First-principles data

| Formula | Symmetry | System | Theory | Remark | Mean electron mass [electron masses] |
|---|---|---|---|---|---|
| Tl$_2$PbBr$_4$ | C2/m, #12 | uniaxially strained by -3.6% along [100] | r2SCAN | - | 0.29 |
| Ta$_2$Se$_5$ | Pmmn, #59 | - | rVV10 | - | 0.61 |
| hexagonal strontium nickelate | - | uniaxially strained by +3% along [1$\bar{1}$00] | r2SCAN+rVV10 | doubtful | 1.43 |
| β-beryllium nitride | - | +1.5% biaxial strain parallel to (0001) | rMS-RPBEl | - | 0.34 |